compound & symmetry & method & remark & excess enthalpy over a mechanical mixture of Immm Ta$_3$Co$_4$Ge$_2$Si$_2$ and Immm Hf$_3$Co$_4$Ge$_2$Si$_2$ [meV/atom] \\
\hline
Hf$_2$TaCo$_4$Ge$_2$Si$_2$ & Imm2 & r2SCAN+rVV10 & doubtful: it includes the strain energy of another functional's geometry & -14.47 \\